formula; system; method; remark; C 1s BE shift referenced to C attached to 3 H and one N in BDMADMS vapor [eV]; C 1s BE shift (initial-state only, vs. C bound to 3 H and N in (Me2N)2SiMe2 gas) [eV]; relaxation part of the C 1s BE shift with respect to C bonded to 3 H and one N in gas-phase BDMADMS [eV]
clean monoclinic HfO2(-111) slab; "C atom (in C2H6N; bonded to 3 H and N; C-N 1.46 Å) of reacted SiMe2(NMe2)2 (split into C4H12NSi (on Hf and O) and C2H6N (on Hf)), adsorption density 0.76 nm⁻²"; r2SCAN ΔSCF on r2SCAN+rVV10 geometries; "not checked against measurements; other products may be lower"; -0.85; 0.38; -1.23